First-principles data

An interstitial copper atom in cubic BAs (under the most favorable growth conditions for the defect) was studied in r²SCAN with HSE06 band edges, where its defect formation enthalpy with the Fermi energy at midgap equals 3.78 eV.
Within r²SCAN+rVV10 with HSE06 band edges, a lithium atom occupying a lead lattice site in altaite (PbTe) (under the most favorable growth conditions for the defect) is found to have a defect formation enthalpy with the Fermi energy at midgap of -0.07 eV.
A fluorine atom occupying a selenium lattice site in BeHgSe₂ (space group I-42d) (under the most favorable growth conditions for the defect) was studied in r²SCAN with HSE06 band edges, where its defect formation enthalpy with the Fermi energy at midgap equals 1.45 eV.
Within r²SCAN with HSE06 band edges, a phosphorus monovacancy in ordered ZnGeAs₀.₅P₁.₅ (space group C2) (2b position, fractional coordinates 0, 0.76, 0.5, optimal growth conditions for forming the defect) (remark: further charges may be stable) is found to have a defect formation enthalpy with the Fermi energy at midgap of 1.56 eV.